Calculated properties

* amorphous mixed oxide of indium, gallium and zinc in the atomic proportions 3:1:2, O atom (bonded to 3 In and 1 Zn; 3.63 Å from the defect) at an O vacancy holding one H (charge +1; as H on metal; the missing O was bonded to 1 In and 3 Zn; nearest metals Zn at 2.0 Å, In at 2.1 Å, Zn at 2.4 Å, Zn at 2.5 Å and Zn at 3.4 Å): LAK on r2SCAN geometries (remark: such values missed their lab check; a learned potential made the glass) oxygen-17 quadrupolar coupling C_Q 1.14 MHz
* low-density a-InGaZnO$_4$ (ρ = 5.24 g/cm³), O atom (bonded to 2 In and 2 Ga; 3.19 Å from the defect) at an O vacancy (charge +2; the missing O was bonded to 1 In and 2 Ga; nearest metals Ga at 1.9 Å, Ga at 2.2 Å, In at 2.7 Å, Ga at 3.2 Å and Zn at 3.5 Å): LAK on r2SCAN geometries (remark: such values missed their lab check; a learned potential made the glass) oxygen-17 quadrupolar coupling C_Q 2.63 MHz
* amorphous mixed oxide of indium, gallium and zinc in the atomic proportions 2:1:2, O atom (bonded to 2 In and 1 Zn; 3.91 Å from the defect) at interstitial H (charge +1; as a hydroxyl; nearest metals In at 2.5 Å, Zn at 2.7 Å, In at 2.8 Å, Ga at 2.9 Å and In at 3.1 Å): HSE06 on r2SCAN geometries (remark: such values missed their lab check; a learned potential made the glass) oxygen-17 quadrupolar coupling C_Q 3.47 MHz
* amorphous In-Ga-Zn oxide (In:Ga:Zn = 1:1:2), O atom (bonded to 1 In and 2 Zn at 1.90 to 2.14 Å), defect-free, quenched sample 5: HSE06 on r2SCAN geometries (remark: such values missed their lab check; a learned potential made the glass) oxygen-17 quadrupolar coupling C_Q 3.94 MHz